DFT results

| crystal | space group | case | theory | remark | result |
|---|---|---|---|---|---|
| loss of H⁻ from CHF₂CHF on gas-phase electron attachment to leave neutral CHF₂CF | - | parent molecule: 1,2,2-trifluoroethyl radical | B2GP-PLYP-D3(BJ)//ωB97X-D3(BJ) | not checked against measurements | minimum energy thermochemically required for the reaction at 0 K 3.63 eV |
| isolated neutral Ni–Sb diatomic system | - | lowest electronic state found, relative to the separate atoms | scalar-relativistic CCSD(T) | not checked against measurements | pair potential V(r) at r = 1.3 Å 38.30 eV; pair potential V(r) at r = 1.4 Å 23.85 eV; pair potential V(r) at r = 1.5 Å 14.54 eV; pair potential V(r) at r = 1.6 Å 8.323 eV; pair potential V(r) at r = 1.8 Å 1.815 eV; pair potential V(r) at r = 2 Å -0.548 eV |
| Cl₂ precursor or reactant on a fluorinated monoclinic HfO₂(1̄11) surface with 18.3 fluorine atoms per nm² | - | coverage 0.76 per nm², intact | ωB97M-V//r²SCAN+rVV10 | not checked against measurements; the surface is metastable, as it has a lower form | adsorption energy, negative when adsorption is favourable -0.37 eV |
| O₃ adsorbed on an amorphous Si₃N₄ surface carrying 4.3 NH₂ and 4.3 NH groups per nm² | - | coverage 0.86 per nm², intact | ωB97M-V//r²SCAN+rVV10 | not checked against measurements; one small patch, and a learned potential made the glass; the surface is metastable, as it has a lower form; at best metastable, as a reacted form is lower in r2SCAN+rVV10 | adsorption energy, negative when adsorption is favourable -1.58 eV |
| intralayer N interstitial in free-standing monolayer 2H-MoSe₂ | - | - | dielectric-dependent range-separated hybrid r²SCAN | - | stable charge state at midgap Fermi level 0.00 e; upper limit of the stable charge-state range 1 e; q_min (stable charge states) -1 e |
| the reaction NHNH* → NHN* + H* on Cu(111) | - | - | rev-vdW-DF2 | not checked against measurements | energy of reaction with all species adsorbed separately 0.37 eV |
| aqueous [YF3(H2O)4] | - | capped octahedral, singlet | B3LYP-D4/C-PCM with 12 explicit outer waters | - | Y–F bond length (avg.) 2.188 Å; mean bond length ⟨Y–O_w⟩ 2.432 Å; number of H-bonds donated by the solute to the outer waters 8; count of accepted hydrogen bonds from outer-sphere water 6 |
| α-quartz germanium dioxide | #152 | F_{O} | DD-RSH-CAM | the host's gap may be too wide; this method missed its lab check | (−/+) transition level above the valence band 6.20 eV; (−/+) transition level below the conduction band 2.46 eV |
| Cr adatom on a free-standing 1T-PtSe₂ monolayer containing a single top-layer Se vacancy | - | where it lands from below | r²SCAN+rVV10 | the spin state depends on the k-mesh | μ_Cr (Hirshfeld) 4.42 Bohr magnetons; total magnetic moment 6 Bohr magnetons |
| wurtzite AlN doped with 25% Y on the cation sites, with the dopants aligned in continuous columns along the c axis | - | stress-free, Al36Y12N48 cell, lowest unconstrained path found for polarization reversal in 48 formula units | HSE06 on r²SCAN+rVV10 geometries | not checked against measurements | activation barrier for ferroelectric switching 74.0 meV per formula unit |
| initially bare NiSi(010), in the setting Pnma, whose b is the shortest axis, after adsorbing 14.2 Cl per nm² | - | 1.13 nm² cell | r²SCAN+rVV10 | a rebuilt layer, which a real surface needn't reach; the starting surface has a lower form | broken backbonds per supercell 20 |
| interstitial H near the interface of Si3N4 on Si(001) | - | 0.2 Å into the Si from interface 2, bonded to 1 N at charge +1, bonded to 1 Si at charge -1 | HSE06 | one site in one model; one charge is only metastable; includes a wider rearrangement of the stack; its depth differs with its charge; this method missed its lab check; includes rebonding | offset ΔQ of the potential energy minima in the configuration coordinate diagram, +1/0 10.1 amu^½ Å |